{"formula": "N-Si2 dangling bond near the polar Al₀.₂₅Ga₀.₇₅N/Si₃N₄ interfaces", "case": "2.4 Å into the amorphous Si3N4 from interface 2, the N face, (000-1), of Al0.25Ga0.75N against Si3N4, total charge 0, reaction: N-H + H′2 → N-H′ + HH′", "xc": "r2SCAN", "remark": "one path at one site in one model; an end point may not be fully relaxed; more than one step, with one saddle converged; the path dips below its end; not checked against measurements", "backward barrier [eV]": 1.16}
{"formula": "corundum (Al₂O₃)", "case": "Y atom occupying an Al lattice site neighboring a La atom occupying an Al lattice site, charge -1, spin 1/2, about C1 symmetry, nucleus: Al with 6 O at 1.80 to 1.99 Å, 4.72 Å from the atom with the most spin", "xc": "r2SCAN on HSE06 geometries", "remark": "the isotropic part lacks core polarization", "²⁷Al Fermi contact coupling A_iso [MHz]": 51.0, "²⁷Al dipolar hyperfine coupling b (A∥ = a_iso + 2b) [MHz]": 1.51}
{"formula": "4H-SiC", "case": "vanadium atom occupying a Si lattice site neighboring a F atom occupying a C lattice site, 4H polytype, charge +1, spin 3/2, on the hexagonal site of C and the quasi-cubic site of Si, about C1 symmetry, nucleus: Si with 3 C at 1.85 to 1.87 Å, 3.16 Å from the atom with the most spin", "xc": "HSE06", "remark": "this charge is never the stable one; a state with opposed spins is lower; the ground state is unsure; the isotropic part lacks core polarization", "smallest-magnitude principal value of the ²⁹Si hyperfine tensor [MHz]": -65.2, "intermediate-magnitude principal value of the ²⁹Si hyperfine tensor [MHz]": -65.8, "²⁹Si principal hyperfine coupling constant of largest magnitude [MHz]": -123}
{"formula": "Os", "sg": "P6₃/mmc", "case": "unsupported (0001) film with a thickness of 0.65 nm, made, 3 atomic layers, with 7.7 F atoms/nm² adsorbed in an ordered layer on the top face", "xc": "RPBE on rescaled r2SCAN geometries", "remark": "this method missed its lab check on elements' work functions", "electron work function W, mean of the top and bottom sides [eV]": 6.01}
{"formula": "β-Si₃N₄(0001) with surface densities of 6.0 nm⁻² for NH₂ and 6.0 nm⁻² for NH", "case": "band of the rock of NH2 bonded to Si (the higher in wavenumber of 2 such; one mode per cell) at the reacting site after the step Ru(dmbd)(CO)3 → Ru(dmbd)(CO)2* + CO (dmbd = 2,3-dimethylbutadiene), 1.5 nm² cell", "xc": "r2SCAN+rVV10", "remark": "not checked against measurements; the product may have lower forms; less sure, as it couples to atoms that were held", "surface-normal component of the infrared intensity per cell [km/mol]": 1.8}
{"formula": "a-SiO₂ (4.1 OH/nm²)", "case": "band of the rock of CH3 bonded to O (2 modes per cell) at the reacting site after the step O-H* + SiMe3(OMe) → O-SiMe2(OMe)* + CH4, 1.5 nm² cell", "xc": "rev-vdW-DF2", "remark": "such values missed their lab check in r2SCAN+rVV10; one small patch, and a learned potential made the glass; the product may have lower forms", "intensity-weighted ⟨ν̃_harm⟩ [cm-1]": 1157}
{"formula": "bare rutile GeO₂(110)", "case": "ordered monolayer of the amine C6H7N (R-NH2 → RNH2*, R = phenyl), 3.74 molecules per nm², 2 per cell", "xc": "rev-vdW-DF2", "remark": "this kind of calculation missed its lab check; sensitive to the slab's thickness; such tilts were far too large; not every molecule is bonded to the surface", "average tail tilt angle from the surface normal [degrees]": 40}
{"formula": "zinc blende AlN with P on 4.17% of the anion sites", "case": "stress-free, Al48P2N46 cell", "xc": "r2SCAN+rVV10", "cell volume divided by the number of cation sites [Å3]": 21.44}
{"formula": "gaseous GaCl2(NEt2)", "case": "name: dichloro(diethylamido)gallium", "xc": "binary-encounter-Bethe (BEB) theory on G0W0 levels//ωB97X-D3(BJ)", "remark": "not checked against measurements", "energy of the electron-impact ionisation cross-section maximum [eV]": 74}
{"formula": "MeOH adsorbed on Si(111), with one OH on each top Si atom", "case": "coverage 0.87 per nm², intact", "xc": "r2SCAN+rVV10", "remark": "an idealized termination", "shortest O-H···O hydrogen bond length, from the adsorbate's H to the acceptor [angstrom]": 1.68, "largest O-H bond length change upon adsorption [angstrom]": 0.028, "largest C-O bond length change upon adsorption [angstrom]": 0.009, "largest C-H bond length change upon adsorption [angstrom]": -0.007}
{"formula": "(111) face of bare rhodium", "case": "ordered monolayer of the carboxylic acid C7H5F9O2 (R-COOH → RCOO* + ½ H2, R = 1H,1H,2H,2H-perfluorohexyl), 2.3 molecules per nm², 1 per cell", "xc": "optB88-vdW on rev-vdW-DF2 geometries", "remark": "not checked against measurements; noisy by about 0.05 eV", "work function of the bare surface [eV]": 5.46}
{"formula": "amorphous GaZnO_x (Ga/Zn = 1/1)", "case": "O atom (bonded to 2 Ga and 1 Zn; 3.21 Å from the defect) at interstitial H (charge -1; as H on metal; nearest metals Zn at 1.6 Å, Zn at 1.8 Å, Ga at 2.8 Å, Zn at 2.9 Å and Zn at 2.9 Å)", "xc": "LAK on r2SCAN geometries", "remark": "such values missed their lab check; a learned potential made the glass; usually not the lowest form at this charge", "¹⁷O QCC (C_Q) [MHz]": 4.30}
{"formula": "AlN (P63mc) with Si on 2.78% of the Al sites (1.3×10²¹ cm⁻³)", "case": "periodic array of neutral dopants, at the undoped r2SCAN lattice, site symmetry m, no spin-orbit coupling", "xc": "TASK on r2SCAN geometries", "remark": "not checked against measurements; another form is close in energy, and other methods may prefer it", "Si character of the CBM [%]": 3.5, "conduction band edge spin splitting (minority minus majority) [eV]": -0.093}
{"formula": "Ga₂O₃ in non-crystalline form", "case": "reaction Ga-O + HCl → Ga-Cl + H-O of one molecule with one Ga-O bond, at one 1.84 Å bond picked for a low transition state, with the attacked Ga bonded to 4 O, and the leaving O to 3 Ga at angles of 94° and 118° to the bond", "xc": "rev-vdW-DF2 on r2SCAN+rVV10 geometries", "remark": "the same calculation in r2SCAN+rVV10 missed its lab check on reaction energies; a learned potential made the glass; other bonds change too; the search is unsure in glasses with a metal; the molecule splits at another bond first; the attacked bond doesn't fully break", "energy change on reaction, starting from the free gas and the gas-free glass (negative when favoured) [eV]": -0.22}
{"formula": "rhombohedral LiNbO₃", "sg": "R3c", "case": "Zr atom occupying a Nb lattice site", "xc": "r2SCAN", "remark": "this charge state isn't settled", "QTAIM charge of the Zr atom with the defect in the +3 charge state [e]": 2.64}
{"formula": "ZrSSe (S-Zr-Se from the bottom) on ZrSe₂ bilayer in AbC BcA stacking", "case": "sites lettered from the bottom, anions in capitals, strained to a common lattice", "xc": "HSE06-D3(BJ) on r2SCAN+rVV10 geometries", "remark": "not checked against measurements", "electrostatic potential jump from the vacuum below to the vacuum above [mV]": -106.8}
{"formula": "Ir", "sg": "Fm-3m", "case": "Cl-O pair (Cl off-centre on a vacant Ir site and O off-centre on a vacant Ir site), 108-site supercell, 2.48 Å apart, on lattice sites 2.72 Å apart, sharing no host neighbours, Cl beside 3 Ir, O beside 3 Ir", "xc": "r2SCAN", "change in relaxation volume upon pair formation [Å3]": 0.3, "maximum displacement d_max of the host atoms [angstrom]": 0.16, "QTAIM atomic charge q(Cl) [e]": -0.29, "nearest Cl–Ir separation [angstrom]": 2.29, "off-center displacement of Cl [angstrom]": 0.79, "QTAIM atomic charge q(O) [e]": -0.82}
{"formula": "polar orthorhombic (Pca21) HfO₂ with Y on 12.5% of the cation sites and compensating vacancies on 3.12% of the O sites", "case": "clamped to the polar phase's (001) plane at +2% biaxial strain, in its own lowest orientation, one quasi-random Hf28Y4O62 cell", "xc": "PBEsol", "remark": "not checked against measurements", "energy relative to the polar orthorhombic Pca2_1 film [meV per formula unit]": -15.7}
{"formula": "initially bare TiN(100), with N replaced by O at 8.4 per nm²", "case": "recoil ejection of TiO3 from the surface, kick along the outward normal to the group TiO3 as a whole with ligands that it shared with its neighbours, which has 2 Ti-N and 12 O-Ti bonds to the surface and whose Ti lies 0.36 Å below the highest atom, 0.71 nm² cell at 0 K, one trajectory after a recoil of 23.21 eV, the departing fragment being the kicked atoms with any ligands that hung on them, less any that have broken away", "xc": "r2SCAN molecular dynamics", "normal-component kinetic energy of the leaving fragment at 80.59 fs [eV]": 2.75, "normal-component kinetic energy of the leaving fragment at 104.56 fs [eV]": 1.18, "normal-component kinetic energy of the leaving fragment at 167.63 fs [eV]": 0.49, "normal-component kinetic energy of the leaving fragment at 170.15 fs [eV]": 0.48, "normal-component kinetic energy of the leaving fragment at 199.08 fs [eV]": 0.40}
{"formula": "gaseous MgMeCl", "case": "name: chloro(methyl)magnesium", "xc": "G0W0@ωB97X-D3(BJ)//ωB97X-D3(BJ)", "vertical ionization energy from occupied level 1 (counted from the HOMO, degenerate levels as one) [eV]": 10.1}
{"formula": "zincblende ZnS", "case": "S monovacancy neighboring a Na atom occupying a Zn lattice site, in its lowest form at each charge", "xc": "DD-r2SCAN", "remark": "not checked against measurements", "lowest principal value of the defect elastic dipole, q = +1, Fermi energy at the valence-band maximum (expansion positive) [eV]": 7.6, "middle eigenvalue of the elastic dipole tensor, charge state +1, EF at the valence band maximum (positive for lattice expansion) [eV]": 10.0, "P1 in the +1 charge state for EF = Ev (elastic dipole principal values ordered P1 ≥ P2 ≥ P3, positive for dilatation of the crystal) [eV]": 10.0}
{"formula": "HfO2 on Ge(001)", "case": "Ge atom (bonded to 3 Ge at 2.51 to 2.61 Å; 0.0 Å from the defect's centre; 0.2 Å into the Ge from the interface) at a Ge dangling bond (backed by three Ge) (charge -1; 0.2 Å into the Ge from the interface) in a stack", "xc": "r2SCAN ΔSCF on HSE06 geometries", "remark": "atoms' shifts narrowly missed their lab check; one small model of the interface", "binding-energy shift of the Ge 2p photoemission line from its mean position in the defect-free Ge interior [eV]": -0.91}
{"formula": "amorphous InZnO_x (In/Zn = 1/1)", "case": "In atom (neighbours O at 2.11, 2.12, 2.15 and 2.15 Å; H at 1.88 Å; nearest metal In at 3.19 Å; 1.88 Å from the defect) at interstitial H (charge -1; as H on metal; nearest metals In at 1.9 Å, In at 2.0 Å, In at 2.6 Å, In at 3.2 Å and In at 3.5 Å)", "xc": "HSE06 ΔSCF on r2SCAN geometries", "remark": "not checked against measurements; a learned potential made the glass; usually not the lowest form at this charge; without the cell's charged background, about 0.2 eV higher per unit of positive charge", "EB(In 3d) − ⟨EB(In 3d, defect-free film)⟩ [eV]": -0.04}
{"formula": "Hf1 O2", "sg": "Pca2₁", "case": "Y atom occupying a Hf lattice site, charge +1, spin 1, about C1 symmetry, nucleus: Hf with 7 O at 2.05 to 2.21 Å, 4.2 Å from the atom with the most spin", "xc": "HSE06", "remark": "a lower, rearranged state exists; the defect's images may have set the spin's place; the electron may be partly the host's own; the isotropic part lacks core polarization", "A_iso(¹⁷⁷Hf) [MHz]": -11.3, "¹⁷⁷Hf anisotropic hyperfine parameter b (A∥ = a + 2b) [MHz]": 0.36}